First-principles data

crystal, space group, case, functional, remark, result
Ta2AlC MAX phase, P63/mmc, "As-for-Al substitution, 1-in-8 replacement", rVV10, -, density of states within about 0.4 eV of the Fermi energy 0.379 states/eV per atom
Bi4SSeTe4, Cm, -, r²SCAN, doubtful: it includes the strain energy of another functional's geometry, formation energy from the elements -0.3 eV per atom
A15-type V3Ge, -, "Be-for-Ge substitution, 1-in-8 replacement", r²SCAN, -, density of states within about 0.4 eV of the Fermi energy 1.230 states/eV per atom
tetragonal Cs2CaI4, I4/mmm, -, rev-vdW-DF2, -, calculated energy band gap 3.6 eV